Calculations on I3 In1 Sn1 [C2/m, #12] with PBEsol yield an elastic Debye temperature of 112.3 K.
Calculations on MgScAuCu [F-43m] with BEEF-vdW yield a density of states within about 0.2 eV of the Fermi level of 0.653 states/eV per atom and a mean Fermi velocity of 5.332 10⁵ m/s.